{"compound": "YCoAlGa", "space_group": "Cmc21", "method": "vdW-DF-cx", "electronic DOS in a window of about ±0.2 eV centered on the Fermi energy [states/eV per atom]": 0.786}
{"compound": "TiMo2TaSi4", "space_group": "Pmm2", "method": "LAK", "remark": "doubtful", "electronic DOS in a window of about ±0.2 eV centered on the Fermi energy [states/eV per atom]": 0.388}
{"compound": "V2Cu3Ni3", "space_group": "Pmmm", "system": "+2.4% [010] uniaxial strain", "method": "PBEsol", "electronic DOS in a window of about ±0.2 eV centered on the Fermi energy [states/eV per atom]": 1.281, "spin polarisation of the electronic states near the Fermi level [%]": 77.04, "maximum site-projected spin moment [μB]": 1.592, "E_strain [meV per atom]": 1.457, "σ_uniaxial (tensile > 0) [GPa]": 1.995}
{"compound": "BaLaFe2O5", "space_group": "P4/mmm", "system": "moments aligned ferromagnetically", "method": "MS-B86bl", "electronic DOS in a window of about ±0.2 eV centered on the Fermi energy [states/eV per atom]": 0.354, "spin polarisation of the electronic states near the Fermi level [%]": -71.12, "maximum site-projected spin moment [μB]": 3.615}
{"compound": "Pd6InGe", "space_group": "I4/mmm", "system": "on the lattice of Au6InGe", "method": "r2SCAN", "electronic DOS in a window of about ±0.2 eV centered on the Fermi energy [states/eV per atom]": 0.621}
{"compound": "Pd7In", "space_group": "I4/mmm", "system": "-4.5% [001] uniaxial strain", "method": "MS-B86bl", "electronic DOS in a window of about ±0.2 eV centered on the Fermi energy [states/eV per atom]": 1.267}
{"compound": "MoRu3Ni2", "space_group": "Amm2", "method": "PBEsol", "electronic DOS in a window of about ±0.2 eV centered on the Fermi energy [states/eV per atom]": 1.029}
{"compound": "BaMg2Au2", "space_group": "I4/mmm", "system": "uniaxial [001] strain of +1.5%, laterally clamped", "method": "HSE06", "electronic DOS in a window of about ±0.2 eV centered on the Fermi energy [states/eV per atom]": 0.368}
{"compound": "Ti2NbAl5", "space_group": "I4/mmm", "system": "+6.75% shear strain between [100] and [001]", "method": "r2SCAN", "electronic DOS in a window of about ±0.2 eV centered on the Fermi energy [states/eV per atom]": 0.578, "E_strain [meV per atom]": 26.29, "stress in shear [GPa]": 7.824}
{"compound": "Sr2MnTaO6", "space_group": "Fm-3m", "method": "r2SCAN", "electronic DOS in a window of about ±0.2 eV centered on the Fermi energy [states/eV per atom]": 0.164, "spin polarisation of the electronic states near the Fermi level [%]": 100, "maximum site-projected spin moment [μB]": 3.722}
{"compound": "Ti3Ru2Al", "space_group": "P4/mmm", "system": "in the unit cell of Ti3Cu2Al", "method": "PBEsol", "electronic DOS in a window of about ±0.2 eV centered on the Fermi energy [states/eV per atom]": 0.859, "polycrystalline shear modulus in the Voigt-Reuss-Hill approximation [GPa]": 58.44, "aggregate Young's modulus Y (VRH) [GPa]": 158.7, "elastic tensor component C11 [GPa]": 369.6, "elastic tensor component C12 [GPa]": 30.89, "elastic tensor component C13 [GPa]": 167.2}
{"compound": "W2Mo", "space_group": "Cmcm", "system": "+1.6% biaxial strain parallel to (001)", "method": "PBEsol", "electronic DOS in a window of about ±0.2 eV centered on the Fermi energy [states/eV per atom]": 0.515, "E_strain [meV per atom]": 12.64, "average in-plane normal stress (+ tensile, − compressive) [GPa]": 7.766}